Computed values

| crystal | symmetry | system | functional | remark | result |
|---|---|---|---|---|---|
| H-precovered Si₀.₂₅Ge₀.₇₅(001)-(2×1), reaction site excepted | - | reaction Si2H6(g) → SiH3* + SiH3* (dissociative adsorption) at the two atoms of one dimer (bare Si and bare Si), cell cross-section 2.51 nm² parallel to the surface | transition-state theory on rev-vdW-DF2//r²SCAN+rVV10 | r2SCAN+rVV10 missed its lab check on barriers; one random arrangement of the alloy | log10 of the rate of crossing the barrier in s⁻¹ (from the gas at 1 Torr, per free site, 300 °C) 0.1; log10 of the rate of crossing the barrier in s⁻¹ (from the gas at 1 Torr, per free site, 400 °C) 0.3; log10 of the rate of crossing the barrier in s⁻¹ (from the gas at 1 Torr, per free site, 500 °C) 0.5; log10 of the rate constant of crossing the barrier in s⁻¹ (from the adsorbed state, 300 °C) 8.0; log10 of the rate constant of crossing the barrier in s⁻¹ (from the adsorbed state, 400 °C) 8.6; log10 of the rate constant of crossing the barrier in s⁻¹ (from the adsorbed state, 500 °C) 9.1 |
| Si•(O₂Si) dangling bond near the Si(110)/SiO₂ boundary | - | 1.4 Å into the amorphous SiO2 from interface 1, total charge 0, reaction: Si• + H2 → Si-H + H | HISS + transition-state theory with a kT/h prefactor | one path at one site in one model; the released atom ends up bonded, not free; the same calculation in HSE06 missed its lab check | log10 of the zero-point-corrected forward rate per second (at 125 °C) 4.0; log10 of the zero-point-corrected forward rate per second (at 400 °C) 7.9; log10 of the zero-point-corrected reverse rate per second (at 125 °C) 5.0; log10 of the zero-point-corrected reverse rate per second (at 400 °C) 8.5 |
| Rh_3 on the (101) surface of α-cristobalite SiO₂ bearing 4.9 F atoms per nm² | - | lowest-energy structure found, unreacted with the surface | rev-vdW-DF2 | the same calculation in r2SCAN+rVV10 missed its lab check; rests on an intact structure that is metastable against reacting with the surface; the flat form isn't level | energy per atom relative to the bulk metal 3.59 eV; binding energy per atom against free atoms (positive if bound) 2.52 eV |
| gaseous Ir(EtCp)(cod) | - | 10 Pa in 100 Pa of N2, cod: 1,5-cyclooctadiene | unimolecular rate theory on ωB97M(2)//PBE0-D3(BJ) | the same calculation in ωB97M-V missed its lab check on main-group rates; faster routes may be missing | log10 of an upper bound on the total one-step unimolecular decomposition rate in s⁻¹ (100 °C) -29.2; log10 of an upper bound on the total one-step unimolecular decomposition rate in s⁻¹ (200 °C) -18.9; log10 of an upper bound on the total one-step unimolecular decomposition rate in s⁻¹ (300 °C) -12.2; log10 of an upper bound on the total one-step unimolecular decomposition rate in s⁻¹ (400 °C) -7.5; temperature at which an upper bound on the total one-step unimolecular decomposition rate reaches 0.01 s⁻¹ 570 °C |
| hydroxylated monoclinic HfO₂ (-111) facet with 2.3 terminal OH and 2.3 μ-OH groups per nm² | - | C atom (bonded to 3 H and C; one of 2 alike) of intact adsorbed AlMe2(OiPr), surface coverage 0.76 nm⁻² | r²SCAN+rVV10 | - | bond length C-H 1.09 Å; bond length C-C 1.52 Å; height above the adsorbate-free surface's top heavy atom 1.8 Å |
| MgHg2 | I4/mmm | r2SCAN structure | PBEsol + Boltzmann transport with a constant mean free path | not checked against measurements | transverse orbital magnetoresistance Δρ/ρ (averaged over three axes, with field times mean free path at 100 T nm) 1.9 %; transverse orbital magnetoresistance Δρ/ρ (averaged over three axes, with field times mean free path at 1000 T nm) 44 %; longitudinal orbital magnetoresistance Δρ/ρ (averaged over three axes, with field times mean free path at 100 T nm) 1.1 %; longitudinal orbital magnetoresistance Δρ/ρ (averaged over three axes, with field times mean free path at 1000 T nm) 19 % |
| amorphous InGaZnO4 (cooled at 270 K/ps) | - | O atom (neighbours Ga at 1.87 Å (which has 4 O), Zn at 1.98 Å (4 O), Zn at 2.07 Å (4 O), In at 2.20 Å (6 O)), defect-free, quenched sample 1, 1 eV broadening, energy scale calibrated to ZnO's measured peak | LAK with a full core hole on r²SCAN geometries | not checked against measurements; a learned potential made the glass | peak cross-section of the O K-edge absorption (1st of 2 peaks) 0.95 Mb; peak cross-section of the O K-edge absorption (2nd of 2 peaks) 1.05 Mb |
| the gas-phase dissociation Bi(SiH3)3 → Bi(SiH3)2 + SiH3 | - | - | ωB97M-V//ωB97X-D3(BJ) | not checked against measurements | bond dissociation energy at 0 K 2.32 eV |
| silicon dangling bond backed by two Si and one Ge near the interface of HfO₂/SiO₂ on Si₀.₇₅Ge₀.₂₅(001) biaxially strained to Si | - | 0.4 Å into the Si0.75Ge0.25 from interface 1, the upper (001) face of Si0.75Ge0.25 against SiO2, total charge 0, reaction: among the atoms of Si• + HF, a step that breaks Ge-Si, Hf-F and O-H and forms Si-F and Si-H | r²SCAN+rVV10 | one path at one site in one model; not checked against measurements | energy of the initial state relative to the neutral dangling bond alone and HF in the gas -2.06 eV; energy of the final state relative to the neutral dangling bond alone and HF in the gas -1.25 eV; reaction energy from separated reactants to separated products 0.15 eV |
| clean Ru(0001) | - | reaction [C2H3O2]* + HfCp(NMe2)3 → NMe2* + [C2H3O2]Hf(C5H5)(NMe2)2* (HfCp(NMe2)3 = (cyclopentadienyl)tris(dimethylamido)hafnium) at a full inhibitor layer of acetic acid (bound by AcOH → C2H3O2* + ½ H2; 7.6 per nm²), less one molecule per cell,, surface cell area 1.57 nm², p = 10 Pa | transition-state theory on optB88-vdW//r²SCAN+rVV10 | not checked against measurements; from a constrained structure, not a true saddle; the final products' energy is unknown; with estimated vibrations | log10 of the net rate per site in s⁻¹, ignoring competing reactions (150 °C) -45.0; log10 of the net rate per site in s⁻¹, ignoring competing reactions (250 °C) -37.7; log10 of the net rate per site in s⁻¹, ignoring competing reactions (350 °C) -32.7 |
| an isolated pair of neutral Ti and Ge atoms | - | lowest electronic state found, spin-unrestricted | scalar-relativistic r²SCAN | spin-contaminated, so the true ground state's may differ | net number of unpaired spins (0.25 Å apart) 0.00 |
| gas-phase dissociative electron attachment e⁻ + HNMe2 → NHMe + CH3⁻ | - | parent molecule: dimethylamine | r²SCAN-D4//ωB97X-D3(BJ) | not checked against measurements | thermochemical threshold energy at 0 K 3.18 eV |
| Zn substituting for one Si atom at a depth of 2.5 Å in Ni/Si-terminated NiSi(111) | - | shortest axis b, longest axis c | rev-vdW-DF2 | this method missed its lab check on pure metals | substitution energy (Zn taken from solid Zn, Si returned to solid Si) 0.78 eV; segregation energy (from the like site 4.9 Å deep, negative if this site is favored) 0.12 eV |
| initially bare β-Si3N4(10-10), after adsorbing 9.1 Cl per nm² | - | removal of one surface atom as SiCl4(g), 1.32 nm² cell | rev-vdW-DF2//r²SCAN+rVV10 | not checked against measurements; a rebuilt layer, which a real surface needn't reach; an upper bound | removal energy (at the easiest site found, with any ligands taken from the surface) 4.25 eV |
| clean AlN(0001)-(2×2) surface with Al adatoms | - | reaction H2O(g) → OH* + H* (dissociative adsorption; OH goes to the Al rest atom and H to the Al adatom) at an adatom and the nearest rest atom (bare Al and bare Al), calculated in a cell of 1.00 square nanometers | transition-state theory on RPBE//r²SCAN+rVV10 | r2SCAN+rVV10 missed its lab check on barriers | log10 of the rate constant of crossing the barrier in s⁻¹ (from the adsorbed state, 1100 °C) 12.4; log10 of the rate constant of crossing the barrier in s⁻¹ (from the adsorbed state, 1350 °C) 12.6 |
| C + Os system (two neutral atoms in free space) | - | lowest-lying state found, unrestricted orbitals | scalar-relativistic r²SCAN | - | expectation value of S² (1.1 Å apart) 2.01; expectation value of S² (1.2 Å apart) 2.01; expectation value of S² (1.3 Å apart) 2.01; expectation value of S² (1.4 Å apart) 2.01; expectation value of S² (1.5 Å apart) 2.02 |
| polar Pca2₁ phase of Hf₀.₅Zr₀.₅O₂ with 6.25 cat.% Ti | - | Hf₁₅Zr₁₅Ti₂O₆₄ SQS (one configuration), (001) film strained biaxially by -3%, collective polarization reversal, o-t-o path | r²SCAN+rVV10 | not checked against measurements | switching barrier 75.7 meV per formula unit; energy of the reversed state relative to the start, with the dopants left in place 2.9 meV per formula unit; spontaneous polarization (half the charge switched along c) 65.3 μC/cm² |
| a-InGaZnO (In:Ga:Zn = 2:3:1) | - | O atom (bonded to 1 In, 1 Ga and 1 Zn; 3.63 Å from the defect) at interstitial H (charge +1; as a hydroxyl; nearest metals Ga at 2.6 Å, Zn at 2.6 Å, Ga at 2.6 Å, Ga at 2.9 Å and Ga at 3.3 Å) | r2SCAN | not checked against measurements; a learned potential made the glass; without the cell's charged background, about 0.2 eV higher per unit of positive charge; with the core hole its sign may differ | initial-state O 1s binding-energy shift (relative to its element's mean in the defect-free film) -0.11 eV; initial-state O 1s binding-energy shift (relative to the same atom without the defect) 0.05 eV |
| aqueous cleavage of the Si-O bond of Si(OSi(OH)3)(OH)2-OSi(OH)3 (a cluster model of SiO2) by OH⁻ | - | 3 added explicit waters, c(etchant) = 1 mol/L, along the associative path | PBE0-D3(BJ)/SMD//B3LYP-D4 | this method missed its lab check | Gibbs energy of the reactant complex relative to the separated reactants (25 °C) -48.0 kJ/mol; Gibbs energy of the first transition state relative to the separated reactants (Si-O forms and H transfer, 25 °C) 4.5 kJ/mol; Gibbs energy of the intermediate relative to the separated reactants (adduct, 25 °C) -5.1 kJ/mol; Gibbs energy of the second transition state relative to the separated reactants (Si-O breaks, 25 °C) 14.3 kJ/mol; Gibbs energy of the product complex relative to the separated reactants (25 °C) -31.9 kJ/mol |
| H loss from Ta(NH₂)I* to give Ta(NH)I* and H* on the N-terminated (10-11) facet of epsilon-TaN | - | - | r²SCAN+rVV10//rev-vdW-DF2 | the same calculation in rev-vdW-DF2 missed its lab check | activation barrier from the adsorbed reactant 0.91 eV |
| one Sr atom on free-standing graphene with a trivacancy | - | - | RPBE on r²SCAN+rVV10 geometries | the same calculation in r2SCAN+rVV10 missed its lab check | binding energy (at its deepest site, against the free atom, positive if bound) 3.60 eV; energy relative to an adatom on the pristine sheet (at its deepest site) -3.24 eV |
| monoclinic P21/c HfO₂ with 6.25% cation-site Y doping and 1.56% of O sites vacant for charge compensation | - | in-plane lattice fixed to the polar phase's (001) plane at +3% biaxial strain, most stable orientation of this phase, one Hf₃₀Y₂O₆₃ special quasirandom structure | LDA | not checked against measurements | theoretical band gap (counting any defect levels) 3.51 eV |
| gaseous ZrCl(NH2)3⁺ | - | doublet, cation of: triamidochlorozirconium | ωB97X-D3(BJ) | - | zero-point energy 2.048 eV |
| β-Ga₂O₃ | #12 | vacancy-Si pair (V(Ga)–Si(Ga)), charge -1, spin 1/2, on the Ga site with 4 O at a mean 1.84 Å and the Ga site with 4 O at a mean 1.84 Å, about Cs symmetry, nucleus: Ga with 4 O at 1.83 to 1.87 Å, 4.14 Å from the atom with the most spin, mean of 2 alike | PBEsol on HSE06 geometries | this charge is never the stable one; the isotropic part lacks core polarization | isotropic ⁶⁹Ga hyperfine coupling a -13.1 MHz; axial ⁶⁹Ga hyperfine coupling b (A∥ = a + 2b) 0.99 MHz |
| clean Cu(111) | - | reaction HfI4 → HfI3* + I* at a full inhibitor layer of butanethiol (bound by BuSH → C4H9S* + ½ H2; 6.1 per nm²), surface cell area 1.48 nm², p = 10 Pa | transition-state theory on optB88-vdW//r²SCAN+rVV10 | not checked against measurements; a higher saddle may lie on the way; an inhibitor lifts off the surface, over an unknown barrier; an unconfirmed saddle; includes a rearrangement of the surface; the inhibitors move aside, over an unknown barrier; with estimated vibrations | Arrhenius activation energy of the reaction from the adsorbed state (250 °C) 1.96 eV; log10 of the rate constant of the reaction from the adsorbed state in s⁻¹ (250 °C) -6.1; log10 of the reaction probability per collision (250 °C) -19.5 |
| a free-standing (-101) film of 8 cation layers cut from monoclinic (P21/c) ZrO2 | - | with 1 × (O replaced by 2 F) on each face per 35 Å² cell | r²SCAN+rVV10 | not checked against measurements | surface energy (mean of both faces, relative to the crystal and free HF and H2O at 0 K) 0.42 J/m2; energy relative to the bulk monoclinic (P21/c) phase and free HF and H2O at 0 K 117.4 meV per cation; energy change from the bare film (per O replaced by 2 F, taking up HF and giving off H2O, negative if favorable) -2.714 eV; magnitude of the difference between its faces' vacuum levels 0.00 eV; change in ionisation energy from the bare film (from the bulk band edge, mean of both faces) 1.94 eV |
| HfZrO₄ | #7 | Pt at the Hf position, spin magnetic moments of 1 and 0 μB in charge states -1 and -2, respectively, metastable in charge state -1 | r2SCAN | such values missed their lab check | emission width at 0 K (electron capture at charge -1) 0.54 eV |
| the aqueous oxidation of the Si-Si bond of Si(OH)3-SiH3 (a cluster model of silicon) by HO2⁻ | - | no further explicit waters, etchant at 1 mol/L, multistep oxidation | ωB97M-V/SMD//B3LYP-D4 | this method missed its lab check; with so few waters the separated reactants lie too high, so the etchant seems too reactive | gas-phase electronic part of the Gibbs energy barrier at 25 °C 20.1 kJ/mol; continuum solvation part of the Gibbs energy barrier at 25 °C 4.5 kJ/mol; zero-point part of the Gibbs energy barrier at 25 °C 1.6 kJ/mol; thermal enthalpy part of the Gibbs energy barrier at 25 °C -2.9 kJ/mol; entropic (-TΔS) part of the Gibbs energy barrier at 25 °C 7.5 kJ/mol |
| a-InGaZnO (In:Ga:Zn = 10:1:1) | - | O atom (bonded to 3 In and 1 Zn at 1.97 to 2.20 Å), no defects, quench #2 | r²SCAN with semicore states | such values missed their lab check; a learned potential made the glass | quadrupole coupling C_Q of ¹⁷O 1.41 MHz |
| gas-phase reaction BrF3 → BrF2 + F | - | - | a collision-limit estimate on CCSD(T)//PBE0-D3(BJ) | not checked against measurements | log10 of an upper bound on the high-pressure rate constant in s⁻¹ (200 °C) -7.9; log10 of an upper bound on the high-pressure rate constant in s⁻¹ (300 °C) -3.5; log10 of an upper bound on the high-pressure rate constant in s⁻¹ (400 °C) -0.5 |
| O at the Σ5 (001) twist grain boundary in fcc Ir | - | one solute atom per 0.74 nm² | r2SCAN | only its sign was checked against measurements | Rice-Wang change in the work of separation per solute atom (negative if embrittling) (solute at its most stable site on either fracture surface) -2.51 eV; change in the work of separation per area (solute at its most stable site on either fracture surface) -0.54 J/m² |
| Cu(CF3C(O)CC(CF3)O)(vtms) adsorbed on Al-terminated θ-CuAl2(001) | - | vtms: vinyltrimethylsilane, SiC5H12 | rev-vdW-DF2 | - | Cu-O bond length within the adsorbate 2.20 Å; longest O-C bond length within the adsorbate 1.52 Å; longest C-F bond length within the adsorbate 1.38 Å |